First-principles data

Pt$_{3}$Se$_{4}$S$_{4}$ (space group R3) | MACE-MPA-0 (machine-learned potential) (remark: doubtful: the cell and its end members may not have kept one structure) | mixing energy relative to Pt$_{3}$Se$_{8}$ and Pt$_{3}$S$_{8}$ in the R-3 structure: 19.84 meV per atom
Pt$_{3}$Se$_{6}$S$_{2}$ (space group P1) | MACE-MPA-0 (machine-learned potential) (remark: doubtful: the cell and its end members may not have kept one structure) | mixing energy relative to Pt$_{3}$Se$_{8}$ and Pt$_{3}$S$_{8}$ in the R-3 structure: 18.46 meV per atom